Crystal, Space group, Theory, K0 [GPa]
triclinic Na₂AgTlBr₂Cl₄, "P1, no. 1", GGA-PBEsol, 29
monoclinic ScBi₂AsSe₄Te₂, "Cm, no. 8", PET-OMAD-S+D3(BJ) (machine-learned potential), 50
RbK2NaBr4, P2/m, PET-MAD-S 1.6 (machine-learned potential), 16
CaLaZn3In, P3m1, MACE-MPA-0 (machine-learned potential), 43
orthorhombic Sr₂GaSn, "Amm2, no. 38", GGA-PBEsol, 35
cubic Rb₃SeO₄F, "P4̄3m, no. 215", GGA-PBEsol, 28
tetragonal ScAg₂Ga, "P4/mmm, no. 123", PET-OMAD-S (machine-learned potential), 84
orthorhombic Sc₂TaAsO₈, "Cmmm, no. 65", HISS, 225
orthorhombic Sc₂Ni₂Pb, "Immm, no. 71", PET-OMat-S (machine-learned potential), 94
monoclinic KAlSeS, "C2, no. 5", GGA-PBEsol, 14
tetragonal SrPt₂ZnIn, "I4̄m2, no. 119", PET-OMAD-S (machine-learned potential), 94
tetragonal WPtAl, "P4/nmm, no. 129", EAM (force field), 135
tetragonal Al₃P₂As, "I4̄m2, no. 119", MACE-MPA-0 (machine-learned potential), 93
rhombohedral Au₂Ag₂SnSb, "R3m, no. 160", PET-OMAD-S (machine-learned potential), 82
Sc2GeS, R-3m, GGA-PBEsol, 90
Ta3NbPt, Cm, GGA-PBEsol, 225